First-principles data

Compound; Case; Functional; Remark; Result
low-density amorphous InGaZnO₄ (4.75 g/cm³); "Zn atom (neighbours O at 1.84, 1.87 and 2.00 Å; nearest metal Zn at 2.93 Å), non-defective cell, melt-quench realization 8"; HSE06 ΔSCF on r2SCAN geometries; "not checked against measurements; a learned potential made the glass"; core-level Zn 2p binding-energy shift (relative to its element's mean in the defect-free film) 0.47 eV
SiCl₄ adsorbed on amorphous SiO₂ with 2.1 OSiMe3 and 2.1 OH per nm²; molecular adsorption, coverage 0.69 nm⁻²; r2SCAN+rVV10; "not checked against measurements; one small patch, and a learned potential made the glass"; adsorption energy (negative if bound) -0.45 eV